First-principles data

[TPSS] ordered Hf0.5Zr0.5 (No. 187), -4.5% biaxial strain in (0001), no Poisson relaxation: average DOS within approximately ±0.2 eV of the Fermi level = 0.967 states/eV per atom, avg. Fermi velocity vF = 3.270 10⁵ m/s
[hybrid DFT (HSE06)] In5YN6 (No. 157): calculated lowest direct bandgap = 1.430 eV
[PET-OMAD-S (machine-learned potential)] hcp Cd, (0001) plane strained biaxially by -3% (remark: without LO-TO splitting): highest phonon wavenumber at q = 0 (without LO–TO splitting) = 108 cm-1
[rev-vdW-DF2] Al3B3N5As (No. 156), at the lattice parameters of Al3B3N5P: average nearest-neighbor distance ⟨dNN⟩ = 1.762 Å, ⟨dNN⟩ (As site, 3-fold coordination) = 2.052 Å